- a-InGaZnO4 obtained at a quenching rate of 270 K ps⁻¹, O atom (bonded to 2 Ga and 1 Zn; 3.56 Å from the defect) at an O vacancy (charge +2; the missing O was bonded to 1 Ga and 2 Zn; nearest metals Ga at 2.0 Å, Ga at 3.0 Å, Zn at 3.0 Å, Zn at 3.0 Å and Ga at 3.1 Å): HSE06 on r2SCAN geometries (remark: such values missed their lab check; a learned potential made the glass; includes a lasting rearrangement of the glass) oxygen-17 quadrupolar coupling C_Q 3.86 MHz